First-principles data

Compound; Case; Functional; Remark; Result
amorphous InGaZnO4 cooled from the melt at 3 K/ps; "In atom (with a share of the trapped electrons; neighbours O at 2.21, 2.26, 2.39, 2.40 and 2.40 Å; nearest metal Ga at 3.07 Å; 1.78 Å from the defect) at an O vacancy (charge 0; the missing O was bonded to 3 In and 1 Zn; nearest metals Zn at 1.7 Å, In at 1.8 Å, In at 2.6 Å, In at 3.1 Å and In at 3.3 Å)"; r²SCAN; "such values missed their lab check, which had only other elements; a learned potential made the glass"; "quadrupole coupling C_Q of ¹¹⁵In -208 MHz; field-gradient asymmetry η 0.48"
In-Ga-Zn oxide (amorphous, 10:1:1 metal atomic ratio); "In atom (bonded to 6 O; 3.98 Å from the defect) at interstitial H (charge -1; as a hydroxyl; nearest metals Zn at 2.5 Å, In at 2.6 Å, In at 2.7 Å, In at 3.4 Å and In at 3.6 Å)"; HSE06 on r²SCAN geometries; "such values missed their lab check, which had only other elements; a learned potential made the glass; it may ionize in a larger cell; metals trap two of the electrons, and in HSE06 such forms are almost never as stable as charge +1; includes a lasting rearrangement of the glass"; quadrupole coupling C_Q of ¹¹⁵In -268 MHz
amorphous In-Zn oxide (In:Zn = 1:1); "In atom (bonded to 5 O; 2.74 Å from the defect) at an O vacancy holding two H (charge 0; as two H on metals; the missing O was bonded to 3 In and 1 Zn; nearest metals Zn at 1.9 Å, In at 2.1 Å, In at 2.2 Å, In at 2.7 Å and Zn at 3.2 Å)"; HSE06 on r²SCAN geometries; "such values missed their lab check, which had only other elements; a learned potential made the glass"; quadrupole coupling C_Q of ¹¹⁵In -330 MHz
In-Ga-Zn oxide (amorphous, 5:1:3 metal atomic ratio); In atom (bonded to 6 O at 2.09 to 2.24 Å), quenched structure 3, no defects; r²SCAN; "such values missed their lab check, which had only other elements; a learned potential made the glass"; "quadrupole coupling C_Q of ¹¹⁵In 142 MHz; field-gradient asymmetry η 0.49"
amorphous In-Ga-O with In:Ga = 1:1; "In atom (bonded to 6 O; 2.85 Å from the defect) at interstitial H (charge -1; as a hydroxyl; nearest metals Ga at 2.3 Å, In at 2.5 Å, In at 2.7 Å, In at 2.7 Å and In at 2.9 Å)"; LAK on r²SCAN geometries; "such values missed their lab check, which had only other elements; a learned potential made the glass; metals trap two of the electrons, and in HSE06 such forms are almost never as stable as charge +1; the sign means little, as η is near 1"; quadrupole coupling C_Q of ¹¹⁵In -171 MHz
amorphous In-Ga-Zn oxide (In:Ga:Zn = 4:1:1); "In atom (bonded to 4 O; to 6 O without the defect; 3.20 Å from the defect) at an O vacancy holding two H (charge +2; as one H on metal and a hydroxyl; the missing O was bonded to 4 In; nearest metals In at 2.1 Å, In at 2.2 Å, In at 2.3 Å, In at 2.7 Å and In at 3.6 Å)"; HSE06 on r²SCAN geometries; "such values missed their lab check, which had only other elements; a learned potential made the glass; includes a lasting rearrangement of the glass"; quadrupole coupling C_Q of ¹¹⁵In -343 MHz
In-Ga-Zn oxide (amorphous, 2:1:3 metal atomic ratio); "In atom (bonded to 5 O; 3.54 Å from the defect) at an O vacancy holding one H (charge -1; as H on metal; the missing O was bonded to 1 In, 1 Ga and 2 Zn; nearest metals In at 1.9 Å, Ga at 1.9 Å, Zn at 2.4 Å, Zn at 2.4 Å and Zn at 3.4 Å)"; r²SCAN; "such values missed their lab check, which had only other elements; a learned potential made the glass; it may ionize in a larger cell; metals trap two of the electrons, and in HSE06 such forms are almost never as stable as charge +1"; "quadrupole coupling C_Q of ¹¹⁵In -299 MHz; field-gradient asymmetry η 0.88"
In-Ga-Zn oxide (amorphous, 2:2:1 metal atomic ratio); "In atom (bonded to 5 O; 3.69 Å from the defect) at interstitial H (charge +1; as a hydroxyl; nearest metals Ga at 2.3 Å, Zn at 2.6 Å, Ga at 2.9 Å, In at 3.1 Å and Ga at 3.2 Å)"; HSE06 on r²SCAN geometries; "such values missed their lab check, which had only other elements; a learned potential made the glass; includes a lasting rearrangement of the glass"; quadrupole coupling C_Q of ¹¹⁵In 266 MHz